Simulation summary

Ga3Ir2Pd [P4/mmm, No. 123] / MACE-MPA-0 (machine-learned potential) / elastic stiffness c44: 47.10 GPa / Poisson's ratio (Voigt–Reuss–Hill average): 0.398 / longitudinal sound speed in the polycrystalline material: 4.324 km/s / S-wave velocity of the polycrystalline material: 1.782 km/s / Debye temperature from elastic constants: 246.7 K
BaHf3O9Sr2 [P4/mmm, No. 123] / DFT (PBEsol) / elastic stiffness c33: 356.9 GPa / elastic stiffness c44: 82.53 GPa / Poisson's ratio (Voigt–Reuss–Hill average): 0.249 / longitudinal sound speed in the polycrystalline material: 6.263 km/s / S-wave velocity of the polycrystalline material: 3.620 km/s / Debye temperature from elastic constants: 496.2 K
CaGa6 [P4/mmm, No. 123] / hybrid DFT (HSE06) / D(E) averaged from about 0.2 eV below to about 0.2 eV above EF: 0.258 states/eV per atom
RuTa2Ti2 [I4/mmm, No. 139] / hybrid DFT (HSE06) (remark: without LO-TO splitting) / maximum zone-center phonon frequency (no LO-TO splitting): 333 cm⁻¹
Co2Ge2STe3 [R3m, No. 160] / DFT (r2SCAN) (remark: doubtful: two programs disagree under PBEsol) / c lattice constant: 44.80 Å
Al2Ga2S2SeTe3 [P1, No. 1] / DFT (r2SCAN) / formation energy from the elements: -0.70 eV atom⁻¹
monoclinic P2W, [100]–[010] shear strain: +5.4% / DFT (r2SCAN) / D(E) averaged from about 0.2 eV below to about 0.2 eV above EF: 0.265 states/eV per atom / direction-averaged Drude plasma frequency: 2.825 eV / direction-averaged ρλ: 28.29 10⁻¹⁶ Ω m² / E_strained − E_unstrained: 16.33 meV atom⁻¹ / shearing stress (τ): 6.609 GPa
InNZr2 [P6_3/mmc, No. 194], +1.5% isotropic strain within the (0001) plane / r2SCAN+SOC / D(E) averaged from about 0.2 eV below to about 0.2 eV above EF: 0.423 states/eV per atom / E_strained − E_unstrained: 5.960 meV atom⁻¹ / mean in-plane normal stress in the tension-positive convention: 3.577 GPa